Calculated properties

baddeleyite-type HfO₂, Ca atom occupying a Hf lattice site paired with a Sn atom occupying a Hf lattice site, charge state -2 / DFT (r2SCAN) (remark: such values missed their lab check) / initial-state O 1s binding-energy shift from the perfect crystal (one atom 4.3 Å from the defect's centre) -0.82 eV